Computed values

Task: estimate the HISS + transition-state theory with r²SCAN prefactors result for oxygen vacancy in amorphous mixed Ga–Zn oxide, metal ratio Ga:Zn = 5:1 (model 4 (174 atoms/cell)) (remark: a learned potential made the glass; not checked against measurements; corrected for the glass's own relaxation).
Answer: log10 of the effective defect diffusivity in cm²/s at 100 °C, Fermi level at the conduction band minimum, including trapping at charge 0 -49.2, log10 of the effective defect diffusivity in cm²/s at 200 °C, Fermi level at the conduction band minimum, including trapping at charge 0 -38.7, log10 of the effective defect diffusivity in cm²/s at 300 °C, Fermi level at the conduction band minimum, including trapping at charge 0 -31.9 and log10 of the effective defect diffusivity in cm²/s at 400 °C, Fermi level at the conduction band minimum, including trapping at charge 0 -27.1